DFT results

compound, system, functional, remark, result
a-InGaZnO₄ obtained at a quenching rate of 3 K ps⁻¹, "O atom (neighbours Ga at 1.83 Å (which has 4 O), Zn at 1.98 Å (5 O), Zn at 2.02 Å (4 O), In at 2.24 Å (6 O); 2.24 Å from the defect) at an O vacancy (charge +2; the missing O was bonded to 2 Ga and 2 Zn; nearest metals Ga at 2.1 Å, Zn at 2.2 Å, Zn at 2.3 Å, Ga at 2.4 Å and In at 3.4 Å)", r²SCAN ΔSCF, "not checked against measurements; a learned potential made the glass; without the cell's charged background, about 0.2 eV higher per unit of positive charge", O 1s BE shift vs. mean O BE of the defect-free film 0.01 eV
"Si₀.₅Ge₀.₅(100) surface with OH on the Si atom and H on the Ge atom of every dimer, on alternating sides of the dimer row", "etch step (*Ge)2(*GeH)Si(OH) + HF(g) + H2O(g) → (*Ge)(*GeH)SiF(OH) + *GeH + H2O(g) (HF breaking the Si-Ge back bond, with H2O as the proton's relay), fourfold-coordinated Si, initially 1.66 Å from O and 2.39/2.39/2.46 Å from its Ge neighbors, 2.39 Å bond dissociates, 1.22 nm² simulation cell", transition-state theory on RPBE//r²SCAN+rVV10, r2SCAN+rVV10 missed its lab check on barriers; a lower path may exist; one random arrangement of the alloy, log₁₀ of the surface reaction rate constant k (s⁻¹) from the adsorbed state at 25 °C -16.1; log₁₀ of the surface reaction rate constant k (s⁻¹) from the adsorbed state at 250 °C -4.0; log₁₀ of the surface reaction rate constant k (s⁻¹) from the adsorbed state at 600 °C 2.6